- InGaSSe, 2D sheet: PBEsol average electron effective mass 0.20 mₑ
- Pb2SnTiO6 (No. 99): PBE average electron effective mass 0.46 mₑ
- YAl2InN4 (No. 10): PBE (remark: doubtful) average electron effective mass 0.15 mₑ
- Sc3YAl2N6 (No. 12): LDA average electron effective mass 0.21 mₑ
- α-trizinc divanadate: PBE (remark: doubtful) average electron effective mass 3.30 mₑ
- In2GeSnO7 (No. 8): PBEsol average electron effective mass 0.23 mₑ
- CdZnSeTe (No. 156): PBE+D3(BJ) average electron effective mass 0.08 mₑ
- α-elemental boron, biaxial ε∥ = -2.4%, (10-10) plane: LDA average electron effective mass 2.51 mₑ [experimental value: unstrained B (β-rhombohedral, R-3m): electron mass = 4.5 m_e]